compound, symmetry, system, functional, remark, result
4H-SiC, P6_3mc, "Si antisite on the C site, 4H polytype, charge +1, spin 1/2, on the quasi-cubic site of C, about C1 symmetry, nucleus: C with 4 Si at 1.87 to 1.91 Å, 3.11 Å from the atom with the most spin, mean of 2 alike", r²SCAN on HSE06 geometries, -, net unpaired spin inside the atomic Voronoi polyhedron 0.105 electrons
β-Si3N4, P6_3/m, "Sb substituting for Si, charge 0, spin 1/2, about Cs symmetry, nucleus: Si with 4 N at 1.67 to 1.74 Å, 3.07 Å from the atom with the most spin, mean of 2 alike", r²SCAN on HSE06 geometries, this charge is never the stable one, net unpaired spin inside the atomic Voronoi polyhedron 0.015 electrons
monoclinic HfO2, P21/c, "N on O's site next to N on O's site, charge -1, spin 1/2, on the O site with 4 Hf at a mean 2.20 Å and the O site with 4 Hf at a mean 2.20 Å, about Ci symmetry, nucleus: Hf with 5 O at 2.05 to 2.26 Å and 2 N at 2.11 to 2.25 Å, 2.11 Å from the atom with the most spin, mean of 2 alike", r²SCAN on HSE06 geometries, this charge is never the stable one, net unpaired spin inside the atomic Voronoi polyhedron 0.003 electrons
diamond cubic Si, Fd-3m, "Pt on Si's site next to interstitial O, charge -1, spin 1/2, about Cs symmetry, nucleus: Si with 1 Pt at 2.34 Å and 3 Si at 2.34 to 2.36 Å, 2.34 Å from the atom with the most spin, mean of 2 alike", hybrid DFT (HSE06), sensitive to the k-mesh, net unpaired spin inside the atomic Voronoi polyhedron 0.152 electrons; s contribution to the site's PAW-sphere spin magnetisation 0.012 electrons; p contribution to the site's PAW-sphere spin magnetisation 0.051 electrons; Nd↑ − Nd↓ in the atom's PAW sphere 0.001 electrons
alpha-quartz SiO2, P3_221, "Ge–Ge complex (Ge_Si–Ge_Si), charge -1, spin 1/2, about C1 symmetry, nucleus: Ge with 4 O at 1.79 to 1.92 Å, part of the defect and with the most spin", hybrid DFT (HSE06), this charge is never the stable one, net unpaired spin inside the atomic Voronoi polyhedron 0.408 electrons; s contribution to the site's PAW-sphere spin magnetisation 0.170 electrons; p contribution to the site's PAW-sphere spin magnetisation 0.086 electrons; Nd↑ − Nd↓ in the atom's PAW sphere 0.015 electrons